compound	space group	functional	intrinsic resistivity at 300 K [micro-ohm cm]
Pt5InSi	P4/mmm	r²SCAN	15.7